Computed values

r²SCAN+U predicts that BiMgVO5 [P21/c] has a ΔE_f of -2.33 eV atom⁻¹.
HSE06 gives LiBi4Cu3W8O32 [P-1] a ΔE_f of -1.79 eV atom⁻¹.
r²SCAN+rVV10 predicts that RbNdS2 [R-3m] has a ΔE_f of -2.13 eV atom⁻¹.
revTPSS gives Ca2Ag3Zn [Cm] a ΔE_f of -0.22 eV atom⁻¹.
r2SCAN gives MgGaAlO4 [P4122] a ΔE_f of -2.85 eV atom⁻¹.
r2SCAN gives Cr2C [Pnnm] a ΔE_f of 0.01 eV atom⁻¹.
HSE06 gives TlBiO3 [R3c] a ΔE_f of -0.81 eV atom⁻¹.
r²SCAN+U gives Mn16Si15O44(PO4) [P1] a ΔE_f of -2.65 eV atom⁻¹.
r²SCANh gives Sr8Pt7ZrTe8O48 [P312] a ΔE_f of -1.69 eV atom⁻¹.
r²SCAN+rVV10 gives BiAlTeO6 [P-31c] a ΔE_f of -1.90 eV atom⁻¹.
r2SCAN predicts that zinc-blende AlP [F-43m] has a ΔE_f of -0.75 eV atom⁻¹. Measurements on AlP (F-43m) find a formation enthalpy of -167 kJ/mol (zinc blende, 298 K).
r2SCAN predicts that antiperovskite Sc3InB [Pm-3m] has a ΔE_f of -0.49 eV atom⁻¹.
r²SCAN+rVV10 gives Ca2Pd2Si [C2/c] a ΔE_f of -0.79 eV atom⁻¹.
r2SCAN predicts that YMn15Ni16 [Fm-3m] has a ΔE_f of -0.26 eV atom⁻¹.
r2SCAN gives LaPt6B2 [P6/mmm] a ΔE_f of -0.76 eV atom⁻¹.
r²SCANh gives CaMo2O4 [I-4m2] a ΔE_f of -2.23 eV atom⁻¹.
r²SCAN+rVV10 gives Cu8Ge3 [R-3c] a ΔE_f of 0.05 eV atom⁻¹.
r2SCAN predicts that Pd2Al5 [C2/c] has a ΔE_f of -0.53 eV atom⁻¹.
r2SCAN gives Ni3GeS [Pmc21] a ΔE_f of -0.32 eV atom⁻¹.
r²SCAN+rVV10 gives HfZr2Se6 [P-3m1] a ΔE_f of -1.56 eV atom⁻¹.
r²SCAN+rVV10 predicts that TlV2Te4 [C2/m] has a ΔE_f of -0.48 eV atom⁻¹.
r²SCAN+rVV10 predicts that Ba9In4 [I4/m] has a ΔE_f of -0.41 eV atom⁻¹.
r2SCAN gives orthorhombic PdSi a ΔE_f of -0.51 eV atom⁻¹. Experimentally, it has a formation enthalpy of -54 kJ/mol.
r2SCAN predicts that khibinskite (K2ZrSi2O7) has a ΔE_f of -3.05 eV atom⁻¹.